clean (110)-oriented NiAl surface, surface Al atom (bonded to 6 Ni and 4 Al, and to O and C of the adsorbate; 0.1 Å above the adsorbate-free surface's top heavy atom) beside reacted Cr(CO)6 (split into C5CrO5 (on Al and Ni) and CO (on Ni)), adsorbed at an areal density of 1.08/nm² by PBEsol ΔSCF on r2SCAN+rVV10 geometries (remark: its lab check passed, but had no case like this; other products may be lower) -> aluminum 2p3/2 core-electron binding energy shift (ΔCEBE) from the same level in the substrate 0.53 eV